Q: What does PET-OMat-S (machine-learned potential) give for ZrTa2 (space group I4/mmm)?
A: The formation energy is 0.1 eV/atom.

Task: estimate the r2SCAN result for Br4 Cl2 Li2 Sn1 (space group #139).
Answer: volume 29 Å³/atom